Calculated properties

compound	case	theory	remark	result
rearranged form of amorphous SiO2 with F	one impact of a neutral 25 eV Ar atom, incident along the normal, on a line that passes 0.56 Å from F 1.4 Å below the top and 0.92 Å from Si 2.3 Å below the top, slab at 0 K	r²SCAN molecular dynamics	the total energy wasn't well conserved; one trajectory, not a mean; a learned potential made the glass	end-of-run kinetic energy of the non-escaping atoms at t = 569 fs 3.28 eV; final ΔE_pot (t = 569 fs) 6.81 eV; cumulative energy removed by heat-bath damping at the end of the run (t = 569 fs) 15.28 eV
Si(100)-(2×1), with one Cl on each dimer atom	one impact of a neutral 35 eV Ar atom, incident along the normal, on a line that passes 1.91 Å from Si 1.2 Å below the top and 0.14 Å from Si 2.5 Å below the top, slab at 0 K	r²SCAN molecular dynamics	the slab is thin for this impact; one trajectory, not a mean	end-of-run kinetic energy of the non-escaping atoms at t = 561 fs 2.84 eV; final ΔE_pot (t = 561 fs) 13.22 eV; cumulative energy removed by heat-bath damping at the end of the run (t = 561 fs) 9.56 eV